Calculated properties

aluminum nitride (AlN), two-dimensional (2D) nanosheet by PBE+D3 => computed E<sub>g</sub> 3.32 eV